r²SCAN+rVV10 run on 1H-MoS2 monolayer, free-standing, with one top-side S point vacancy and one Na atom, adatom arriving from the upper side, at its relaxed position (remark: this method missed its lab check) finished: height above the sheet's mid-plane = 2.78 Å